Simulation summary

* Pb2HfSnO6 (space group Pmm2), +0.8% uniaxial strain along [100]: PET-OMAD-S (machine-learned potential) energy relative to the unstrained structure 0.554 meV atom⁻¹, tension-positive uniaxial stress 1.609 GPa
* epsilon-bismuth(III) oxide (space group #56), (100) biaxial strain, ε_∥ = +1%, ε_⊥ = 0: GGA-PBEsol energy relative to the unstrained structure 0.755 meV atom⁻¹, mean in-plane stress σ_∥ (positive = tensile) 1.044 GPa
* Cd2Zn3O5 (space group #160), biaxial ε_∥ = -1.5%, (10-10) plane: GGA-PBE energy relative to the unstrained structure 3.147 meV atom⁻¹, mean in-plane stress σ_∥ (positive = tensile) -2.262 GPa
* Ta7NbC2N2 (space group #6), biaxial ε_∥ = -3.6%, (010) plane: MACE-MPA-0 (machine-learned potential) energy relative to the unstrained structure 61.30 meV atom⁻¹, mean in-plane stress σ_∥ (positive = tensile) -21.42 GPa
* W2CrAlN2 (space group #99), biaxial ε_∥ = -0.5%, (001) plane: SevenNet-0 (machine-learned potential) (remark: doubtful: it relaxed to a cell whose proportions differ from the given one's by over 8%) energy relative to the unstrained structure 0.924 meV atom⁻¹, mean in-plane stress σ_∥ (positive = tensile) -2.804 GPa
* PbSnS2 (space group Cm), -4.5% biaxial strain in the (010) plane: PET-MAD-S 1.6 (machine-learned potential) energy relative to the unstrained structure 30.63 meV atom⁻¹, mean in-plane stress σ_∥ (positive = tensile) -4.688 GPa
* hexagonal diamond silicon, biaxial ε_∥ = +1.5%, (0001) plane: EDIP (force field) energy relative to the unstrained structure 6.142 meV atom⁻¹, mean in-plane stress σ_∥ (positive = tensile) 3.229 GPa
* CdZnS2 (space group #160), +2.25% shear deformation between [11-20] and [1-100]: Stillinger-Weber (force field) energy relative to the unstrained structure 1.529 meV atom⁻¹, τ_shear 0.978 GPa
* NbMo3C2N2 (space group Pm), -1.6% biaxial strain in the (010) plane: PET-MAD-S 1.6 (machine-learned potential) energy relative to the unstrained structure 11.14 meV atom⁻¹, mean in-plane stress σ_∥ (positive = tensile) -10.58 GPa
* Ga4AlP2As3 (space group #160), biaxial ε_∥ = -0.75%, (0001) plane: PBE+D4 energy relative to the unstrained structure 1.089 meV atom⁻¹, mean in-plane stress σ_∥ (positive = tensile) -1.369 GPa
* wurtzite aluminum antimonide, biaxial ε_∥ = -1%, (11-20) plane: WC energy relative to the unstrained structure 1.991 meV atom⁻¹, mean in-plane stress σ_∥ (positive = tensile) -1.095 GPa
* WMoSe4 (space group #12), uniaxially strained by -4.5% along [010], zero transverse strain: CHGNet 0.3.0+D3(BJ) (machine-learned potential) energy relative to the unstrained structure 21.85 meV atom⁻¹, tension-positive uniaxial stress -7.321 GPa
* In2Al2N3As (space group #6), +2.25% shear deformation between [100] and [010]: GGA-PBEsol energy relative to the unstrained structure 1.078 meV atom⁻¹, τ_shear 1.001 GPa
* In2Ga6Se5S3 (space group P3m1), -2.25% biaxial strain in the (0001) plane: PBE+D3(BJ) energy relative to the unstrained structure 9.266 meV atom⁻¹, mean in-plane stress σ_∥ (positive = tensile) -2.650 GPa
* Ni2Cu3 (space group #12), -2% uniaxial strain parallel to [100]: MACE-MPA-0 (machine-learned potential) energy relative to the unstrained structure 3.364 meV atom⁻¹, tension-positive uniaxial stress -4.745 GPa
* AlB5N6 (space group #156), uniaxially strained by +2% along [1-100], zero transverse strain: GFN1-xTB (tight binding) energy relative to the unstrained structure 5.343 meV atom⁻¹, tension-positive uniaxial stress 12.41 GPa